First-principles data

rev-vdW-DF2 run on solid-state Mn(CO)5I, molecular crystal, space group Cmcm, 2 formula units per primitive cell (remark: this method missed its lab check on differences between like compounds; melting and decomposition are ignored; this method overstates metal-organics' vapor pressures, on average over tenfold; this functional's sublimation energies depend on the pseudopotentials) finished: log10 of the vapor pressure in Pa (-50 °C) = -0.4, log10 of the vapor pressure in Pa (0 °C) = 2.5, log10 of the vapor pressure in Pa (25 °C) = 3.6, log10 of the vapor pressure in Pa (50 °C) = 4.5, sublimation temperature at a vapor pressure of 1 Torr = 265 K
PBE0-D4//rev-vdW-DF2 run on solid Bi(OtBu)3, molecular crystal, P63, Z = 6 (primitive cell) (remark: the same calculation in rev-vdW-DF2 missed its lab check on differences between like compounds; melting and decomposition are ignored; this method overstates metal-organics' vapor pressures, on average over tenfold) finished: log10 of the vapor pressure in Pa (25 °C) = -0.9, log10 of the vapor pressure in Pa (75 °C) = 1.8, log10 of the vapor pressure in Pa (125 °C) = 3.8, log10 of the vapor pressure in Pa (175 °C) = 5.3, sublimation temperature at a vapor pressure of 1 Torr = 356 K
r²SCAN-D4//rev-vdW-DF2 run on solid C8H12O8Si (SMILES CC(=O)O[Si](OC(C)=O)(OC(C)=O)OC(C)=O), molecular crystal, sp. gr. P-421c, Z(primitive) = 2 (remark: the same calculation in rev-vdW-DF2 missed its lab check on differences between like compounds; melting and decomposition are ignored) finished: log10 of the vapor pressure in Pa (25 °C) = -2.1, log10 of the vapor pressure in Pa (75 °C) = 0.9, log10 of the vapor pressure in Pa (125 °C) = 3.1, log10 of the vapor pressure in Pa (175 °C) = 4.8, sublimation temperature at a vapor pressure of 1 Torr = 374 K
r²SCAN-D4//rev-vdW-DF2 run on solid Nb(C9H20N3)(NMe2)4 (C9H20N3 has SMILES CCN=C([N-]C(C)(C)C)N(C)C), molecular solid, P21/c, 4 f.u. per primitive cell, assumed isostructural with the tantalum analogue (remark: the same calculation in rev-vdW-DF2 missed its lab check on differences between like compounds; melting and decomposition are ignored; this method overstates metal-organics' vapor pressures, on average over tenfold) finished: log10 of the vapor pressure in Pa (25 °C) = -2.0, log10 of the vapor pressure in Pa (125 °C) = 2.7, log10 of the vapor pressure in Pa (175 °C) = 4.2, log10 of the vapor pressure in Pa (225 °C) = 5.4, sublimation temperature at a vapor pressure of 1 Torr = 383 K
PBE0-D4//rev-vdW-DF2 run on solid Sb2Cl10 (SMILES [Cl][Sb-]1([Cl])([Cl])([Cl])[Cl+][Sb-]([Cl])([Cl])([Cl])([Cl])[Cl+]1), molecular crystal, space group P21/c, 4 formula units per primitive cell (remark: the same calculation in rev-vdW-DF2 missed its lab check on differences between like compounds; melting and decomposition are ignored) finished: log10 of the vapor pressure in Pa (-25 °C) = 0.7, log10 of the vapor pressure in Pa (25 °C) = 3.0, log10 of the vapor pressure in Pa (75 °C) = 4.7, sublimation temperature at a vapor pressure of 1 Torr = 276 K
r²SCAN-D4//rev-vdW-DF2 run on solid Zr(C7H7)(C5H4Me) (C7H7 has SMILES C1=CC=C[CH-]C=C1), molecular crystal, sp. gr. P21/c, Z(primitive) = 4 (remark: the same calculation in rev-vdW-DF2 missed its lab check on differences between like compounds; melting and decomposition are ignored; this method overstates metal-organics' vapor pressures, on average over tenfold; a very soft mode may overstate the entropy and pressure) finished: log10 of the vapor pressure in Pa (25 °C) = 0.3, log10 of the vapor pressure in Pa (75 °C) = 2.6, log10 of the vapor pressure in Pa (125 °C) = 4.2, log10 of the vapor pressure in Pa (175 °C) = 5.5, sublimation temperature at a vapor pressure of 1 Torr = 337 K
r²SCAN-D4//rev-vdW-DF2 run on solid Cu(C15H21N2)2 (C15H21N2 has SMILES CN=C(C=C(C)[N-]CC(C)C)c1ccccc1), molecular crystal, space group C2/c, 2 formula units per primitive cell (remark: the same calculation in rev-vdW-DF2 missed its lab check on differences between like compounds; melting and decomposition are ignored; this method overstates metal-organics' vapor pressures, on average over tenfold) finished: log10 of the vapor pressure in Pa (25 °C) = -6.0, log10 of the vapor pressure in Pa (150 °C) = 2.1, log10 of the vapor pressure in Pa (200 °C) = 4.1, log10 of the vapor pressure in Pa (250 °C) = 5.7, sublimation temperature at a vapor pressure of 1 Torr = 424 K
r²SCAN+rVV10//rev-vdW-DF2 run on solid C9H27PSi3 (SMILES C[Si](C)(C)P([Si](C)(C)C)[Si](C)(C)C), molecular crystal, sp. gr. P21/c, Z(primitive) = 4 (remark: the same calculation in rev-vdW-DF2 missed its lab check on differences between like compounds; melting and decomposition are ignored) finished: log10 of the vapor pressure in Pa (25 °C) = 0.5, log10 of the vapor pressure in Pa (75 °C) = 2.6, log10 of the vapor pressure in Pa (125 °C) = 4.3, sublimation temperature at a vapor pressure of 1 Torr = 335 K
rev-vdW-DF2 run on solid Cr(C8H10)(CO)3 (C8H10 has SMILES Cc1cccc(C)c1), molecular crystal, sp. gr. P21/m, Z(primitive) = 2 (remark: this method missed its lab check on differences between like compounds; melting and decomposition are ignored; this method overstates metal-organics' vapor pressures, on average over tenfold; this functional's sublimation energies depend on the pseudopotentials) finished: log10 of the vapor pressure in Pa (25 °C) = -1.7, log10 of the vapor pressure in Pa (50 °C) = -0.3, log10 of the vapor pressure in Pa (100 °C) = 1.8, log10 of the vapor pressure in Pa (150 °C) = 3.4, sublimation temperature at a vapor pressure of 1 Torr = 382 K
r²SCAN-D4//rev-vdW-DF2 run on solid Ga(C3H9As)I3 (C3H9As has SMILES C[As](C)C), molecular crystal, space group P-1 (remark: the same calculation in rev-vdW-DF2 missed its lab check on differences between like compounds; melting and decomposition are ignored; this method overstates metal-organics' vapor pressures, on average over tenfold) finished: log10 of the vapor pressure in Pa (25 °C) = -0.7, log10 of the vapor pressure in Pa (100 °C) = 2.6, log10 of the vapor pressure in Pa (150 °C) = 4.2, log10 of the vapor pressure in Pa (200 °C) = 5.4, sublimation temperature at a vapor pressure of 1 Torr = 360 K
r²SCAN+rVV10//rev-vdW-DF2 run on solid-state WSF4, chain structure, space group Pca21, 8 formula units per primitive cell (remark: the same calculation in rev-vdW-DF2 missed its lab check on differences between like compounds; melting and decomposition are ignored) finished: log10 of the vapor pressure in Pa (-50 °C) = -4.3, log10 of the vapor pressure in Pa (0 °C) = -0.9, log10 of the vapor pressure in Pa (25 °C) = 0.4, log10 of the vapor pressure in Pa (50 °C) = 1.4, sublimation temperature at a vapor pressure of 1 Torr = 342 K
r²SCAN-D4//rev-vdW-DF2 run on solid Zn(Et)2, molecular crystal, space group I41md, 2 formula units per primitive cell (remark: the same calculation in rev-vdW-DF2 missed its lab check on differences between like compounds; melting and decomposition are ignored; this method overstates metal-organics' vapor pressures, on average over tenfold) finished: log10 of the vapor pressure in Pa (-75 °C) = -2.7, log10 of the vapor pressure in Pa (-25 °C) = 0.9, log10 of the vapor pressure in Pa (25 °C) = 3.3, sublimation temperature at a vapor pressure of 1 Torr = 271 K
rev-vdW-DF2 run on solid Zn(C14H28N3OS)2 (C14H28N3OS has SMILES CC(C)N(C(=O)N=C([S-])N(C(C)C)C(C)C)C(C)C), molecular crystal, P21, Z = 2 (primitive cell) (remark: this method missed its lab check on differences between like compounds; melting and decomposition are ignored; this method overstates metal-organics' vapor pressures, on average over tenfold; a very soft mode may overstate the entropy and pressure; this functional's sublimation energies depend on the pseudopotentials) finished: log10 of the vapor pressure in Pa (25 °C) = -11.4, log10 of the vapor pressure in Pa (200 °C) = 0.3, log10 of the vapor pressure in Pa (250 °C) = 2.2, log10 of the vapor pressure in Pa (300 °C) = 3.8, sublimation temperature at a vapor pressure of 1 Torr = 521 K
r²SCAN+rVV10//rev-vdW-DF2 run on solid Sn(OCH2tBu)2, molecules joined by long bonds, space group P1, 2 formula units per primitive cell (remark: the same calculation in rev-vdW-DF2 missed its lab check on differences between like compounds; melting and decomposition are ignored; the molecule's bonding changes as it leaves the crystal) finished: log10 of the vapor pressure in Pa (25 °C) = -13.2, log10 of the vapor pressure in Pa (225 °C) = -0.6, log10 of the vapor pressure in Pa (275 °C) = 1.1, log10 of the vapor pressure in Pa (325 °C) = 2.5, sublimation temperature at a vapor pressure of 1 Torr = 585 K
r²SCAN-D4//rev-vdW-DF2 run on solid Sn(C10H18P2) (C10H18P2 has SMILES CC(C)(C)C1=PC(C(C)(C)C)=P1), molecular crystal, sp. gr. C2/c, Z(primitive) = 2 (remark: the same calculation in rev-vdW-DF2 missed its lab check on differences between like compounds; melting and decomposition are ignored; this method overstates metal-organics' vapor pressures, on average over tenfold) finished: log10 of the vapor pressure in Pa (25 °C) = 0.0, log10 of the vapor pressure in Pa (75 °C) = 2.3, log10 of the vapor pressure in Pa (125 °C) = 3.9, log10 of the vapor pressure in Pa (175 °C) = 5.2, sublimation temperature at a vapor pressure of 1 Torr = 345 K
r²SCAN+rVV10//rev-vdW-DF2 run on solid-state W(C5H5)(CO)3H, molecular crystal, sp. gr. P21/c, Z(primitive) = 4 (remark: the same calculation in rev-vdW-DF2 missed its lab check on differences between like compounds; melting and decomposition are ignored) finished: log10 of the vapor pressure in Pa (25 °C) = -0.8, log10 of the vapor pressure in Pa (75 °C) = 1.5, log10 of the vapor pressure in Pa (125 °C) = 3.3, sublimation temperature at a vapor pressure of 1 Torr = 364 K
rev-vdW-DF2 run on solid-state Nb2Br10, molecular crystal, space group P-1, Z = 1 in the primitive cell (remark: this method missed its lab check on differences between like compounds; melting and decomposition are ignored; this functional's sublimation energies depend on the pseudopotentials) finished: log10 of the vapor pressure in Pa (25 °C) = -2.4, log10 of the vapor pressure in Pa (75 °C) = 0.1, log10 of the vapor pressure in Pa (125 °C) = 1.9, log10 of the vapor pressure in Pa (175 °C) = 3.4, sublimation temperature at a vapor pressure of 1 Torr = 405 K
PBE0-D4//rev-vdW-DF2 run on solid Al(C2H6Se)Cl3 (C2H6Se has SMILES C[Se]C), molecular crystal, space group Pbcm, 4 formula units per primitive cell (remark: the same calculation in rev-vdW-DF2 missed its lab check on differences between like compounds; melting and decomposition are ignored; this method overstates metal-organics' vapor pressures, on average over tenfold) finished: log10 of the vapor pressure in Pa (25 °C) = 0.2, log10 of the vapor pressure in Pa (75 °C) = 2.4, log10 of the vapor pressure in Pa (125 °C) = 4.1, sublimation temperature at a vapor pressure of 1 Torr = 340 K
r²SCAN-D4//rev-vdW-DF2 run on solid ZnCl2, framework structure, space group I-42d, 2 formula units per primitive cell (remark: the same calculation in rev-vdW-DF2 missed its lab check on differences between like compounds; melting and decomposition are ignored) finished: log10 of the vapor pressure in Pa (25 °C) = -11.7, log10 of the vapor pressure in Pa (250 °C) = -0.9, log10 of the vapor pressure in Pa (300 °C) = 0.3, log10 of the vapor pressure in Pa (350 °C) = 1.4, sublimation temperature at a vapor pressure of 1 Torr = 666 K
rev-vdW-DF2 run on solid Cu(acac)2, molecular crystal, space group P21/c, 2 formula units per primitive cell (remark: this method missed its lab check on differences between like compounds; melting and decomposition are ignored; this method overstates metal-organics' vapor pressures, on average over tenfold; a very soft mode may overstate the entropy and pressure; this functional's sublimation energies depend on the pseudopotentials) finished: log10 of the vapor pressure in Pa (25 °C) = -4.4, log10 of the vapor pressure in Pa (100 °C) = 0.0, log10 of the vapor pressure in Pa (150 °C) = 2.0, log10 of the vapor pressure in Pa (200 °C) = 3.6, sublimation temperature at a vapor pressure of 1 Torr = 426 K
r²SCAN+rVV10//rev-vdW-DF2 run on solid Mo(C2HF2N)(CO)5 (C2HF2N has SMILES [C-]#[N+]C(F)F), molecular solid, P-1, 2 f.u. per primitive cell, assumed isostructural with the chromium analogue (remark: the same calculation in rev-vdW-DF2 missed its lab check on differences between like compounds; melting and decomposition are ignored; a very soft mode may overstate the entropy and pressure) finished: log10 of the vapor pressure in Pa (-75 °C) = -7.6, log10 of the vapor pressure in Pa (-25 °C) = -2.1, log10 of the vapor pressure in Pa (25 °C) = 1.5, sublimation temperature at a vapor pressure of 1 Torr = 310 K
PBE0-D4//rev-vdW-DF2 run on solid C12H28GeO4 (SMILES CC(C)[O][Ge]([O]C(C)C)([O]C(C)C)[O]C(C)C), molecular crystal, sp. gr. I41/a, Z(primitive) = 2 (remark: the same calculation in rev-vdW-DF2 missed its lab check on differences between like compounds; melting and decomposition are ignored) finished: log10 of the vapor pressure in Pa (0 °C) = 2.0, log10 of the vapor pressure in Pa (25 °C) = 3.4, log10 of the vapor pressure in Pa (50 °C) = 4.5, log10 of the vapor pressure in Pa (100 °C) = 6.4, sublimation temperature at a vapor pressure of 1 Torr = 276 K
PBE0-D4//rev-vdW-DF2 run on solid-state W4Cl16S4, molecular crystal, sp. gr. P21/c, Z(primitive) = 2 (remark: the same calculation in rev-vdW-DF2 missed its lab check on differences between like compounds; melting and decomposition are ignored) finished: log10 of the vapor pressure in Pa (0 °C) = -1.6, log10 of the vapor pressure in Pa (25 °C) = -0.2, log10 of the vapor pressure in Pa (50 °C) = 1.0, log10 of the vapor pressure in Pa (100 °C) = 2.8, sublimation temperature at a vapor pressure of 1 Torr = 353 K
PBE0-D4//rev-vdW-DF2 run on solid Al2(C7H13N2)2(Me)4 (C7H13N2 has SMILES CC(C)[N-]C1=NCCC1), molecular crystal, space group P21/c, 2 formula units per primitive cell (remark: the same calculation in rev-vdW-DF2 missed its lab check on differences between like compounds; melting and decomposition are ignored; this method overstates metal-organics' vapor pressures, on average over tenfold) finished: log10 of the vapor pressure in Pa (25 °C) = -0.8, log10 of the vapor pressure in Pa (50 °C) = 0.7, log10 of the vapor pressure in Pa (100 °C) = 3.1, log10 of the vapor pressure in Pa (150 °C) = 4.9, sublimation temperature at a vapor pressure of 1 Torr = 351 K